DFT results

[HISS] ZrGe3(001) surface [Cmcm, orthorhombic], 11.5 Å film (remark: doubtful: it includes the strain energy of another functional's geometry): E_surf = 1.1 J m-2
[LDA] Sn3GeRuP4 [P1, triclinic] (remark: doubtful: it includes the strain energy of another functional's geometry): Ge4RuP4–Sn4RuP4 mixing energy (P1 endmembers as reference) = 22.49 meV/atom
[r2SCAN] Hf6GaBi2 [P-62m]: elastic stiffness coefficient c33 = 154.5 GPa, elastic stiffness coefficient c44 = 64.39 GPa, polycrystalline Poisson's ratio ν (Hill average) = 0.287, longitudinal wave velocity of the polycrystalline aggregate = 3.821 km/s, speed of sound (shear waves, polycrystal) = 2.086 km/s, Θ_D (elastic) = 247.4 K
[r²SCAN+D3(BJ)-ATM] RbBe4As3 [P4/mmm, tetragonal], neutral antisite beryllium on the arsenic sublattice (8-fold site), 64-atom cell, from the pure elements (remark: doubtful): defect formation energy = 2.6 eV
[B1WC] FrVTe2 [C2/c] (remark: doubtful): calculated largest spacing between adjacent energy levels near the Fermi level = 0.986 eV, calculated HOMO-LUMO gap = 0.986 eV
[HSE06] Zn3Al2S5Se [R3], neutral Al-on-Zn antisite, 33-atom cell, from the pure elements (remark: doubtful: it includes the strain energy of another functional's geometry): defect formation energy = 1.7 eV
[r²SCAN+D3(BJ)] Ca2HgBr6 [C2/m], sheet, 3 layers: average nearest-neighbor distance ⟨d_NN⟩ = 2.862 Å, geometric thickness (center to center of the outermost atoms) = 15.86 Å, mean layer spacing = 6.309 Å
[MACE-MPA-0 (machine-learned potential)] MnPd3Al4(110) surface [P4/mmm, tetragonal], 8.4 Å film: E_surf = 1.2 J m-2
[PBEsol] CsGdS2 [P63/mmc], P substituting for S, 1 in 16 (remark: doubtful: the k-mesh, or the interpolation on it, may be too coarse): ⟨d_NN⟩ (dopant site, 3-fold coordination) = 2.817 Å
[r2SCAN] Fe3PtNi3 [I4mm, tetragonal], copper-on-nickel substitution (next to 8 Fe and 4 Ni), 1 in 15: DOS near E_F (about ±0.4 eV) = 0.856 states/eV per atom, spin polarization around the Fermi energy = -62.20 %, net spin magnetisation per cell = 54.16 μB, largest on-site spin moment = 2.984 μB
[r2SCAN] Sn3Ge3Si4 [Cm, monoclinic], phosphorus-on-germanium substitution (next to 1 Ge, 1 Si and 2 Sn), 1 in 9: lattice parameter a = 13.64 Å, lattice parameter b = 4.139 Å, c = 10.07 Å, ⟨d_NN⟩ (dopant site, 4-fold coordination) = 2.490 Å, per-atom volume change ΔV/V_0 = -0.558 %
[HSE06] Hf2Co3Al [P63/mmc, hexagonal] (remark: doubtful: it includes the strain energy of another functional's geometry): E_f = -0.1 eV per atom
[r2SCAN] IrB3 [P-6m2, hexagonal]: DOS near E_F (about ±0.2 eV) = 0.366 states/eV per atom, average v_F = 6.234 10⁵ m/s
[r2SCAN] Hf4CuGaC2 [P-6m2], Zn substituting for Cu, 1 in 4: DOS near E_F (about ±0.4 eV) = 0.452 states/eV per atom
[rev-vdW-DF2] TiCl2 [Fmm2], Nb substituting for Ti, 1 in 12: substitution energy = 2.0 eV
[PBEsol] LaHI2, freestanding sheet: IP = 6.4 eV
[r2SCAN] Y3PAs2 [Immm, orthorhombic]: cell volume per atom = 24 Å³/atom
[r²SCAN+rVV10] Cu2Ru3O8 [C2/m, monoclinic]: DOS near E_F (about ±0.4 eV) = 0.470 states/eV per atom, spin polarization around the Fermi energy = -34.87 %, largest on-site spin moment = 1.136 μB
[r2SCAN] TiTaIr2Co4 [P4mm, tetragonal], iron-on-iridium substitution, 1 in 8: substitution energy = -0.8 eV
[r²SCAN+rVV10] MgScNO [P4/mmm], neutral N vacancy, 32-atom cell, from the pure elements (remark: doubtful: it includes the strain energy of another functional's geometry): defect formation energy = 4.9 eV
[PBEsol] Ba3O2 [I41md, tetragonal]: DOS near E_F (about ±0.2 eV) = 0.460 states/eV per atom
[HSE06] LaYTaNbO8 [C2, monoclinic]: cell volume per atom = 13 Å³/atom
[MS-B86bl] Hf2Rh [Fd-3m], Sc substituting for Hf (6-fold site), 1 in 16: DOS near E_F (about ±0.4 eV) = 0.883 states/eV per atom
[r²SCAN+SOC] YMo6Se8 [R-3]: DOS near E_F (about ±0.4 eV) = 0.315 states/eV per atom
[SOGGA] Sc6Sb5Se [C2/m, monoclinic] (remark: doubtful: it includes the strain energy of another functional's geometry): E_f = -1.1 eV per atom
[r2SCAN] In4Al3PAs6 [R3m, rhombohedral], neutral arsenic vacancy (site 4 of 6), 42-atom cell: average outward displacement of the defect's nearest neighbors = -0.362 Å, greatest distance moved by any host atom = 0.522 Å
[PBEsol] In3GaTe3S [P1, triclinic]: lattice parameter a = 4.229 Å, lattice parameter b = 7.242 Å, c = 7.251 Å, ρ = 6.584 g/cm3, average nearest-neighbor distance ⟨d_NN⟩ = 2.849 Å, average distance d_avg from S to the 6 nearest atoms = 2.809 Å
[SevenNet-0 (machine-learned potential)] Nb5WMn4 [P4/mmm], (110) surface, 6.5 Å film: E_surf = 2.7 J m-2
[MACE-MPA-0 (machine-learned potential)] ScHf2ZrN4 [P2/m, monoclinic], carbon-on-nitrogen substitution (next to 3 Hf, 1 Sc and 2 Zr), 1 in 16: substitution energy = 1.5 eV
[r2SCAN] TiTaNbRh [P4mm, tetragonal], gold-on-rhodium substitution, 25% Au: DOS near E_F (about ±0.4 eV) = 0.791 states/eV per atom
[LAK] Si2AsNO [P21, monoclinic]: photon energy at which the absorption coefficient reaches 10 μm⁻¹ = 3.576 eV, spectral reflectance at 589 nm = 17.99 %, 589 nm refractive index = 2.473, extinction coefficient k at 589 nm = 0.000, 193 nm refractive index = 2.257, extinction coefficient k at 193 nm = 1.584
[PBEsol] SrCaIn2Al2Te8 [P422, tetragonal]: E_f = -0.7 eV per atom